First-principles data

Formula  Space group  Case  Functional  Remark  Result  measured
GeSe₂O₆  P2₁/c, No. 14  (100) in-plane biaxial strain of -0.5%  GGA-PBEsol  -  lowest q = 0 optical phonon frequency ν_opt (minus sign if imaginary) 77.53 cm^-1; average high-frequency dielectric constant 3.693; directionally averaged long-wavelength refractive index 1.922  -
AlLaNi2As2  P-3m1  -  SevenNet-0 (machine-learned potential)  doubtful: the cell is unstable against strain in DFT  c44 23.21 GPa; Poisson's ratio (Hill) 0.407; longitudinal wave velocity of the polycrystalline aggregate 4.194 km/s; polycrystalline transverse sound velocity 1.659 km/s; Debye temperature (elastic) 218.0 K  -
PtFe₂  Cmmm, No. 65  same cell size and shape as Fe₂Co  GGA-PBEsol  -  mean nearest-neighbour distance 2.340 Å; average nearest-neighbor distance at the 8-coordinate Pt site 2.488 Å  -
MgCa₄Te₅  Immm, No. 71  -  HSE  -  E_f -1.65 eV atom⁻¹  -
ScYO₃  Imma, No. 74  -  r²SCAN  -  lattice constant a 5.605 Å; b lattice parameter 8.101 Å; unit cell dimension c 5.509 Å; theoretical density 4.829 g/cm³; mean nearest-neighbour distance 2.109 Å; shortest Sc–neighbor distance in the first coordination shell 2.063 Å  ScYO3 (perovskite, Pnma): density = 4.931 g/cm³ (from unit-cell volume)
Ge₃PbC₄  P6̄m2, No. 187  -  GFN1-xTB (tight binding)  doubtful: it relaxed to a cell whose proportions differ from the given one's by over 8%  hole effective mass (harmonic mean over directions) 0.406 m_0  -
AlIn₃As₂Sb₂  Pmm2, No. 25  ε_[010] = +3%, uniaxial  PET-OMAD-S (machine-learned potential)  -  lowest q = 0 optical phonon frequency ν_opt (minus sign if imaginary) 37.18 cm^-1  -
PtPbSeTe  Pmn21  -  rVV10  -  E_f -0.24 eV atom⁻¹  -
ZnLiRbSe₂  I4̄m2, No. 119  -  HSE  -  theoretical smallest direct gap 2.937 eV  -
NiIrMnV  Pmmm, No. 47  ε_[100] = +2%, uniaxial  MACE-MPA-0 (machine-learned potential)  -  E_strain 3.576 meV atom⁻¹; uniaxial stress σ (positive in tension) 4.617 GPa  -
SrBaO₄  Cmmm, No. 65  (100) in-plane biaxial strain of +1%  GGA-PBEsol  without LO-TO splitting  highest phonon wavenumber at q = 0 (without LO–TO splitting) 923 cm^-1  -
B4 MgSe  -  (112̄0) in-plane biaxial strain of +3.6%  PET-OMat-S (machine-learned potential)  -  E_strain 15.10 meV atom⁻¹; mean biaxial stress (tension positive) 2.506 GPa  -
HgBa₂SOBr₂  Cm, No. 8  -  r²SCAN  -  E_f -2.03 eV atom⁻¹  -
Al₂Ru₂Ge  P3̄m1, No. 164  -  r²SCAN  -  theoretical density 7.091 g/cm³; mean nearest-neighbour distance 2.506 Å; lattice constant a 4.167 Å; unit cell dimension c 5.119 Å; average nearest-neighbor distance at the 11-coordinate Ru site 2.645 Å  -
Rb5LiSOTe  P4mm  -  r²SCAN  -  E_f -1.23 eV atom⁻¹  -
HgCu₂LaSi  I4mm, No. 107  same cell size and shape as LaZn₂HgSi  HSE  -  lowest q = 0 optical phonon frequency ν_opt (minus sign if imaginary) 58.89 cm^-1  -